Calculated properties

| Compound | Symmetry | Functional | Result |
|---|---|---|---|
| NaCl-type HfC | - | DFT (r2SCAN) | real part of the dielectric constant at a wavelength of 633 nm 3.1; ε″(633 nm) 15 |
| InSiO3 | No. 162 | DFT (r2SCAN) | K/μ 2.39; longitudinal sound velocity vL 6.61 km/s; shear sound velocity 3.43 km/s; mean sound speed 3.84 km/s; T_Debye 482 K; glass limit of κ_lat 1.3 W m⁻¹ K⁻¹ |